We ran HSE06 on r²SCAN geometries on an O atom (bonded to 1 In and 3 Zn at 2.00 to 2.05 Å) in amorphous In-Ga-Zn oxide (In:Ga:Zn = 1:1:4) (defect-free, quenched sample 5) (remark: such values missed their lab check; a learned potential made the glass; the sign means little, as η is near 1) and found that its ¹⁷O NMR quadrupolar coupling parameter C_Q is -3.36 MHz.

We ran DFT-r2SCAN on an O atom (bonded to 2 In and 2 Ga; 3.66 Å from the defect) at interstitial H (charge -1; as a hydroxyl; nearest metals Zn at 2.4 Å, Ga at 2.5 Å, Ga at 2.5 Å, Ga at 2.6 Å and Zn at 3.3 Å) in amorphous InGaZnO_x (In/Ga/Zn molar ratio 2/1/3) (remark: such values missed their lab check; a learned potential made the glass; metals trap two of the electrons, and in HSE06 such forms are almost never as stable as charge +1; includes a lasting rearrangement of the glass) and found that its ¹⁷O NMR quadrupolar coupling parameter C_Q is 3.97 MHz and its quadrupolar asymmetry parameter ηQ is 0.10.

When an O atom (bonded to 3 In; 2.77 Å from the defect) at an O vacancy (charge +2; the missing O was bonded to 2 In and 1 Zn; nearest metals In at 2.4 Å, Zn at 2.6 Å, In at 2.8 Å, In at 3.0 Å and In at 3.1 Å) in a-InZnO (In:Zn = 2:1) is calculated with LAK on r²SCAN geometries (remark: such values missed their lab check; a learned potential made the glass), the ¹⁷O NMR quadrupolar coupling parameter C_Q is 2.64 MHz.

When an O atom (bonded to 1 Ga and 2 Zn; 3.67 Å from the defect) at interstitial H (charge +1; as a hydroxyl; nearest metals Zn at 2.4 Å, Ga at 2.5 Å, In at 2.7 Å, In at 2.7 Å and In at 3.0 Å) in amorphous In-Ga-Zn oxide (In:Ga:Zn = 5:1:6) is calculated with HSE06 on r²SCAN geometries (remark: such values missed their lab check; a learned potential made the glass; includes a lasting rearrangement of the glass), the ¹⁷O NMR quadrupolar coupling parameter C_Q is 3.73 MHz.

We ran LAK on r²SCAN geometries on an O atom (bonded to 1 Ga and 3 Zn; 3.21 Å from the defect) at interstitial H (charge +1; as a hydroxyl; nearest metals Ga at 2.4 Å, Zn at 2.4 Å, Ga at 2.9 Å, Zn at 3.0 Å and In at 3.3 Å) in amorphous InGaZnO_x (In/Ga/Zn molar ratio 2/1/2) (remark: such values missed their lab check; a learned potential made the glass) and found that its ¹⁷O NMR quadrupolar coupling parameter C_Q is 3.79 MHz.

When an O atom (bonded to 1 In, 1 Ga and 1 Zn; 3.58 Å from the defect) at an O vacancy (charge 0; the missing O was bonded to 4 In; nearest metals In at 1.9 Å, In at 2.3 Å, In at 2.6 Å, In at 2.6 Å and In at 2.8 Å) in amorphous InGaZnO_x (In/Ga/Zn molar ratio 3/1/1) is calculated with DFT-r2SCAN (remark: such values missed their lab check; a learned potential made the glass; it may ionize in a larger cell), the ¹⁷O NMR quadrupolar coupling parameter C_Q is 4.59 MHz and the quadrupolar asymmetry parameter ηQ is 0.43.

We ran LAK on r²SCAN geometries on an O atom (bonded to 4 Zn; 3.08 Å from the defect) at interstitial H (charge -1; as H on metal; nearest metals Zn at 1.6 Å, Zn at 1.7 Å, Zn at 2.4 Å, Zn at 2.4 Å and Zn at 3.0 Å) in a-GaZnO (Ga:Zn = 1:5) (remark: such values missed their lab check; a learned potential made the glass; usually not the lowest form at this charge; the sign means little, as η is near 1) and found that its ¹⁷O NMR quadrupolar coupling parameter C_Q is 2.22 MHz.

When an O atom (of a hydroxyl; neighbours Zn at 1.85 Å (which has 4 O), Zn at 1.95 Å (3 O); H at 0.988 Å; 0.99 Å from the defect) at interstitial H (charge -1; as a hydroxyl; nearest metals Zn at 2.3 Å, Ga at 2.4 Å, Ga at 2.5 Å, Zn at 2.6 Å and Ga at 3.3 Å) in a-GaZnO (Ga:Zn = 2:1) is calculated with DFT-r2SCAN (remark: such values missed their lab check; a learned potential made the glass; it may ionize in a larger cell; metals trap two of the electrons), the ¹⁷O NMR quadrupolar coupling parameter C_Q is 5.56 MHz and the quadrupolar asymmetry parameter ηQ is 0.68.

We ran LAK on r²SCAN geometries on an O atom (bonded to 3 In and 1 Ga; 3.33 Å from the defect) at an O vacancy (charge 0; the missing O was bonded to 2 In and 2 Ga; nearest metals Ga at 1.5 Å, In at 1.8 Å, In at 2.2 Å, Ga at 2.5 Å and Ga at 3.7 Å) in a-InGaO (In:Ga = 1:2) (remark: such values missed their lab check; a learned potential made the glass) and found that its ¹⁷O NMR quadrupolar coupling parameter C_Q is 2.61 MHz.

We ran HSE06 on r²SCAN geometries on an O atom (bonded to 2 In and 1 Zn at 1.85 to 2.04 Å) in a-InZnO (In:Zn = 5:1) (no defects, quench #4) (remark: such values missed their lab check; a learned potential made the glass) and found that its ¹⁷O NMR quadrupolar coupling parameter C_Q is 5.37 MHz.

We ran DFT-r2SCAN on an O atom (bonded to 3 In and 1 Ga; 2.61 Å from the defect) at an O vacancy (charge +2; the missing O was bonded to 3 In and 1 Ga; nearest metals In at 2.1 Å, Ga at 2.2 Å, In at 2.3 Å, In at 2.6 Å and Ga at 3.4 Å) in amorphous In-Ga oxide (In:Ga = 1:1) (remark: such values missed their lab check; a learned potential made the glass) and found that its ¹⁷O NMR quadrupolar coupling parameter C_Q is 2.35 MHz and its quadrupolar asymmetry parameter ηQ is 0.83.

When an O atom (bonded to 2 In and 2 Zn; 3.15 Å from the defect) at an O vacancy holding one H (charge +1; as H on metal; the missing O was bonded to 4 In; nearest metals In at 2.0 Å, In at 2.0 Å, In at 2.3 Å, In at 3.6 Å and In at 3.6 Å) in amorphous In-Ga-Zn oxide (In:Ga:Zn = 5:1:3) is calculated with HSE06 on r²SCAN geometries (remark: such values missed their lab check; a learned potential made the glass), the ¹⁷O NMR quadrupolar coupling parameter C_Q is -1.87 MHz.

When an O atom (bonded to 4 In; to 3 In without the defect; 3.40 Å from the defect) at an O vacancy with one H 3.8 Å away (charge -1; as H on metal; the missing O was bonded to 3 In; the metals nearest to the vacant site are In at 1.8 Å, In at 1.9 Å, In at 2.2 Å, In at 3.5 Å and In at 3.5 Å) in amorphous In2O3 is calculated with HSE06 on r²SCAN geometries (remark: such values missed their lab check; a learned potential made the glass; it may ionize in a larger cell; metals trap two of the electrons, and in HSE06 such forms are almost never as stable as charge +1), the ¹⁷O NMR quadrupolar coupling parameter C_Q is -2.96 MHz.

We ran LAK on r²SCAN geometries on an O atom (bonded to 2 In and 1 Ga; 3.32 Å from the defect) at interstitial H (charge -1; as H on metal; nearest metals In at 1.9 Å, In at 2.1 Å, Ga at 2.8 Å, In at 3.0 Å and Ga at 3.0 Å) in amorphous In-Ga-Zn oxide (In:Ga:Zn = 1:4:1) (remark: such values missed their lab check; a learned potential made the glass; usually not the lowest form at this charge) and found that its ¹⁷O NMR quadrupolar coupling parameter C_Q is 5.40 MHz.

We ran DFT-r2SCAN on an O atom (bonded to 3 In and 1 Zn at 1.91 to 2.50 Å) in amorphous In-Ga-Zn oxide (In:Ga:Zn = 10:1:1) (defect-free, quenched sample 7) (remark: such values missed their lab check; a learned potential made the glass) and found that its ¹⁷O NMR quadrupolar coupling parameter C_Q is 2.03 MHz and its quadrupolar asymmetry parameter ηQ is 0.62.

We ran HSE06 on r²SCAN geometries on an O atom (bonded to 3 In and 1 Zn; 2.39 Å from the defect) at an O vacancy (charge 0; the missing O was bonded to 3 In and 1 Zn; nearest metals Zn at 1.5 Å, In at 2.1 Å, In at 2.1 Å, In at 2.6 Å and In at 3.5 Å) in amorphous In-Ga-Zn oxide (In:Ga:Zn = 2:1:1) (remark: such values missed their lab check; a learned potential made the glass; it may ionize in a larger cell; the sign means little, as η is near 1) and found that its ¹⁷O NMR quadrupolar coupling parameter C_Q is -3.90 MHz.